First-principles data

clean (100) surface of germanium with p(2×2) ordering of buckled dimers, surface Ge atom (bonded to 3 Ge, and to Si of the adsorbate; 0.5 Å below the adsorbate-free surface's top heavy atom) beside reacted SiI4 (split into I2Si (on Ge) and 2 × I (on Ge)), θ = 0.78 nm⁻² | HSE06 ΔSCF on r2SCAN+rVV10 geometries (remark: its lab check passed, but had no case like this; a 3p hole stands in for the 3d one; other products may be lower) | Ge 3d5/2 binding energy (referenced to the vacuum level of the adsorbate-free surface, calibrated to one measured line) 33.60 eV | Ge 3d5/2 core-level shift with respect to the substrate line -0.22 eV